First-principles data

formula  symmetry  case  method  remark  result  measured
ZnS  P63mc  +1.6% biaxial strain in the (0001) plane, other dimensions held  r2SCAN  -  hole mass (harmonic mean over directions) 0.446 m_e; energy relative to the unstrained cell 5.535 meV/atom; mean in-plane stress, positive in tension 2.938 GPa  unstrained ZnS (phase not stated): hole mass 0.59 m_e
CoK2I4  #11  (001) plane strained biaxially by +1.6%, remaining dimensions unchanged  PBEsol  doubtful  hole mass (harmonic mean over directions) 3.160 m_e  -
In2BiYO6  #164  -  PBEsol  -  hole mass (harmonic mean over directions) 1.691 m_e  -
NaBiTi2O6  C2/m  -1% biaxial strain in the (100) plane  PBE  doubtful  hole mass (harmonic mean over directions) 1.514 m_e  -
ZnCdSi4O10  #38  -  r2SCAN  doubtful  hole mass (harmonic mean over directions) 5.288 m_e  -
SnSi4C5  R3m  -  GFN1-xTB (tight binding)  -  hole mass (harmonic mean over directions) 1.161 m_e; shear modulus (Hill average) 121.5 GPa; Young's modulus (Hill average) 303.0 GPa; elastic constant C11 396.0 GPa; elastic constant C12 126.9 GPa  -
HfSn2SiO8  Cmmm  +1.5% biaxial strain in the (001) plane  revTPSS  -  hole mass (harmonic mean over directions) 1.839 m_e; energy relative to the unstrained cell 4.652 meV/atom; mean in-plane stress, positive in tension 5.098 GPa  -
SnTiSi2O8  #143  under an applied pressure of 4 GPa  r2SCAN  -  hole mass (harmonic mean over directions) 2.620 m_e  -
SnHfPb2O6  #107  -  PBEsol  -  hole mass (harmonic mean over directions) 0.647 m_e  -
Mo3WS8  #25  -  LDA  -  hole mass (harmonic mean over directions) 0.751 m_e  -
Hg2BrI  #107  -  r2SCAN  -  hole mass (harmonic mean over directions) 1.004 m_e  -
TiSiC2  #156  -  LDA  -  hole mass (harmonic mean over directions) 1.409 m_e  -
yttrium fluoride  #221  -  PBEsol  doubtful  hole mass (harmonic mean over directions) 4.394 m_e  -
Li2TaNbO6  R-3  -  PBEsol  -  hole mass (harmonic mean over directions) 1.687 m_e; shear modulus (Hill average) 99.42 GPa; Young's modulus (Hill average) 243.9 GPa; elastic constant C11 270.4 GPa; elastic constant C12 51.78 GPa  -
cubic perovskite LAO  -  +3% strain along the [110] axis, no transverse cell relaxation  PBE+D3  -  hole mass (harmonic mean over directions) 0.925 m_e; energy relative to the unstrained cell 11.26 meV/atom; uniaxial stress, positive in tension 10.64 GPa  -
InGaAlP3  P3m1  -  PBE  -  hole mass (harmonic mean over directions) 0.242 m_e; shear modulus (Hill average) 41.20 GPa; Young's modulus (Hill average) 103.7 GPa; elastic constant C11 132.8 GPa; elastic constant C12 43.57 GPa  -
SnAl2SrO6  #121  -  r2SCAN  -  hole mass (harmonic mean over directions) 1.271 m_e  -
GaAlN2  P3m1  -1.5% biaxial strain in the (0001) plane, other dimensions held  PBE  -  hole mass (harmonic mean over directions) 0.705 m_e; energy relative to the unstrained cell 7.791 meV/atom; mean in-plane stress, positive in tension -7.497 GPa  -
ZrOS  P-4m2  -  BLYP  doubtful  hole mass (harmonic mean over directions) 4.345 m_e  -
ZrMg2GeO6  #146  -  r2SCAN  doubtful  hole mass (harmonic mean over directions) 4.433 m_e  -
AlGa5PAs5  #6  -  PBE  -  hole mass (harmonic mean over directions) 0.092 m_e  -
manganese silicon nitride  #33  (010) plane strained biaxially by +1%, remaining dimensions unchanged  r2SCAN  -  hole mass (harmonic mean over directions) 1.358 m_e; largest spin moment on one atom 4.286 μB; energy relative to the unstrained cell 2.773 meV/atom; mean in-plane stress, positive in tension 4.321 GPa  -
MoW3S8  #187  sheared by +1.5% between the [1-100] and [0001] axes  PBE+D3(BJ)  -  hole mass (harmonic mean over directions) 0.673 m_e; energy relative to the unstrained cell 0.266 meV/atom; shear stress 0.324 GPa  -
Al2PSb  P3m1  -  r2SCAN  -  hole mass (harmonic mean over directions) 0.281 m_e  -
LaYH6O6  P-6  -  PBE  -  hole mass (harmonic mean over directions) 1.038 m_e  -
Sn2S3Se  #156  biaxial ε_∥ = -0.5%, (0001) plane  PBE+D3(BJ)  -  hole mass (harmonic mean over directions) 0.536 m_e; energy relative to the unstrained cell 0.581 meV/atom; mean in-plane stress, positive in tension -0.708 GPa  -
anatase-type tin dioxide  -  -  PBEsol  doubtful  hole mass (harmonic mean over directions) 3.832 m_e  -
SnTiBa2O6  #123  -  optB88-vdW  -  hole mass (harmonic mean over directions) 1.168 m_e  -
Zn2Hg2MgS5  #44  -  revTPSS  -  hole mass (harmonic mean over directions) 0.332 m_e  -
In3BiSe3Te3  -  nanosheet  rSCAN  doubtful  hole mass (harmonic mean over directions) 0.390 m_e  -
lead selenite  -  nanosheet, +1.5% in-plane biaxial strain  PBEsol  -  hole mass (harmonic mean over directions) 2.318 m_e  -
AlBN2  #25  under an applied pressure of 4 GPa  LDA  -  hole mass (harmonic mean over directions) 1.803 m_e  -